Simulation summary

Calculations on Sr$_{2}$GaTaO$_{6}$ (I4/m) with r2SCAN yield a ρ of 7.07 g cm⁻³, an energy relative to competing phases of -35 meV/atom and a cohesive energy of 6.19 eV/atom.

Calculations on Sr$_{12}$Co$_{10}$O$_{27}$ (P1) with r2SCAN yield a ρ of 5.36 g cm⁻³, an energy relative to competing phases of -1 meV/atom and a cohesive energy of 5.18 eV/atom.

Calculations on SrInAs (Pnma) with r2SCAN yield a ρ of 5.22 g cm⁻³, an energy relative to competing phases of 13 meV/atom, a cohesive energy of 3.30 eV/atom and a density of states at the Fermi level of 0.12 per eV per atom.

With r2SCAN, we obtain for Ir$_{16}$Si$_{15}$P (Cm) a ρ of 12.90 g cm⁻³, an energy relative to competing phases of 7 meV/atom, a cohesive energy of 6.58 eV/atom and a density of states at the Fermi level of 0.36 per eV per atom.

Calculations on Zr$_{6}$FeAl$_{2}$ (P$\bar{6}$2m) with r2SCAN+rVV10 yield a ρ of 6.03 g cm⁻³, an energy relative to competing phases of 43 meV/atom, a cohesive energy of 5.63 eV/atom and a density of states at the Fermi level of 0.98 per eV per atom.

With r2SCAN+rVV10, we obtain for MgAsSe$_{3}$ (C2/m) a ρ of 4.44 g cm⁻³, an energy relative to competing phases of 55 meV/atom and a cohesive energy of 3.21 eV/atom.

Experimentally, Bi2WO6 (Pca21) has a density of 9.5 g/cm³. With r2SCAN+rVV10, we obtain for orthorhombic Bi$_{2}$WO$_{6}$ (Pca2$_{1}$) a ρ of 9.59 g cm⁻³, an energy relative to competing phases of -51 meV/atom and a cohesive energy of 5.30 eV/atom.

With r2SCAN+rVV10, we obtain for PtB26N27 (P1) a ρ of 2.91 g cm⁻³, an energy relative to competing phases of 109 meV/atom and a cohesive energy of 6.79 eV/atom.

Calculations on Hf4B3C2 (Cmcm) with r2SCAN+rVV10 yield a ρ of 12.13 g cm⁻³, a cohesive energy of 7.81 eV/atom and a density of states at the Fermi level of 0.198 per eV per atom.

With r2SCAN, we obtain for Fe$_{2}$Ir (I4/mmm) a ρ of 12.99 g cm⁻³, an energy relative to competing phases of 10 meV/atom, a cohesive energy of 5.64 eV/atom and a density of states at the Fermi level of 0.50 per eV per atom.

Calculations on Ag$_{3}$SiSe$_{4}$ (I$\bar{4}$2m) with r2SCAN+rVV10 yield a ρ of 5.63 g cm⁻³, an energy relative to competing phases of 54 meV/atom, a cohesive energy of 3.37 eV/atom and a density of states at the Fermi level of 0.96 per eV per atom.

Calculations on Zn$_{2}$BeO$_{3}$ (Imm2) with r2SCAN+rVV10 yield a ρ of 5.29 g cm⁻³, an energy relative to competing phases of 60 meV/atom and a cohesive energy of 4.69 eV/atom.